RhSi [Pnma], interstitial P, most stable site, P taken from P2 gas by RPBE on rescaled r²SCAN geometries (remark: not checked against measurements; the lowest interstitial has a host atom off its site, which may take a high barrier to reach; in the undisturbed crystal it would dissolve less, bind to vacancies more strongly and perhaps move faster) => E_sol (no ZPE) 1.87 eV, solution energy with zero-point vibrational energy (ZPVE) evaluated at the r2SCAN level 1.91 eV
second intermediate formed when HF2⁻ cleaves the Si-Si bond of Si(SiH3)(OH)2-SiH3 (cluster model of silicon) in water, 4 further explicit waters, etchant at 1 mol/L, associative path; at this point: adduct by B3LYP-D4/C-PCM => Si–Si(leaving group) distance 2.357 angstrom, internuclear separation R(Si–F) of the new bond 1.879 angstrom, bond angle between the newly attached and departing groups 84 °
an intermediate of the gas-phase ligand exchange Pt(CH2CHCH2)2 + SiH3N(CH3)2 → Pt(CH2CHCH2)(N(CH3)2) + SiH3CH2CHCH2, singlet, with both the old and the new bonds by ωB97X-D3(BJ) => entropy change from the isolated reactants at 298 K and 1 bar -200.3 J/(mol K), Hirshfeld partial charge summed over the first reactant's atoms 0.28 e
gaseous Ni(EtCp)2, name: bis(ethylcyclopentadienyl)nickel by G0W0@ωB97X-D3(BJ)//ωB97X-D3(BJ) (remark: not checked against measurements) => vertical ionization energy from occupied level 13 (counted from the HOMO, degenerate levels as one) 12.2 eV, vertical ionization energy from occupied level 14 (counted from the HOMO, degenerate levels as one) 12.2 eV, vertical ionization energy from occupied level 15 (counted from the HOMO, degenerate levels as one) 12.5 eV, vertical ionization energy from occupied level 16 (counted from the HOMO, degenerate levels as one) 12.9 eV, vertical ionization energy from occupied level 17 (counted from the HOMO, degenerate levels as one) 13.0 eV, vertical ionization energy from occupied level 18 (counted from the HOMO, degenerate levels as one) 13.0 eV
amorphous In-Ga oxide (In:Ga = 1:5), O atom (neighbours Ga at 1.78 Å (which has 5 O), Ga at 1.78 Å (4 O); 3.88 Å from the defect) at an O vacancy (charge 0; the missing O was bonded to 2 In and 2 Ga; nearest metals Ga at 1.0 Å, Ga at 2.2 Å, In at 2.2 Å, In at 2.8 Å and Ga at 3.2 Å) by r²SCAN (remark: such values missed their lab check; a learned potential made the glass) => NQCC C_Q for ¹⁷O -5.48 MHz, quadrupolar asymmetry parameter ηQ 0.74
Br-Ge(100) surface (2×1, 1 Br on each dimer atom), etch step (*Ge)2(*GeBr)GeBr + MeOH(g) → (*Ge)2(*GeBr)Ge(OCH3) + HBr(g) (MeOH replacing Br), 1.28 nm² slab model by transition-state theory on HSE06-D3(BJ)//r²SCAN+rVV10 (remark: r2SCAN+rVV10 missed its lab check on barriers; the saddle may be that of another motion) => log base 10 of the number of barrier crossings per second per open site from the gas at 25 °C and 1 Torr -13.2, log base 10 of the number of barrier crossings per second per open site from the gas at 250 °C and 1 Torr -7.2, log base 10 of the number of barrier crossings per second per open site from the gas at 600 °C and 1 Torr -3.8, log₁₀ of the surface reaction rate constant k (s⁻¹) from the adsorbed state at 25 °C -6.9, log₁₀ of the surface reaction rate constant k (s⁻¹) from the adsorbed state at 250 °C 0.2
bare (-111) surface of monoclinic ZrO2, Br atom (in Br3Si; bonded to Si; one of 2 alike) of reacted SiBr4 (split into Br3Si (on O and Zr) and Br (on Zr)), adsorption density 0.75 nm⁻² by r²SCAN ΔSCF on r²SCAN+rVV10 geometries (remark: not checked against measurements; other products may be lower) => chemical shift ΔEb of the bromine 3d5/2 binding energy relative to bromine bonded to silicon in SiBr4 vapour -0.79 eV, initial-state component of the Br 3d5/2 binding energy shift with respect to Br bound to Si in gaseous SiBr4 0.11 eV, final-state contribution to the Br 3d5/2 core-level shift relative to Br bonded to Si in gas-phase SiBr4 -0.90 eV
anatase titania, Ni dopant on a Ti site (NiTi), net spin moment: 1 μB for charge -1, 2 μB for charge -2 by HISS + one-dimensional multiphonon theory with HSE06 coupling (remark: a lower electronic state was found; other routes probably dominate; depends on where the coupling is taken; such values missed their lab check badly, and real capture can be far faster) => electron capture cross section by direct multiphonon emission at 300 K for the defect in charge state -1 2.2e-20 cm²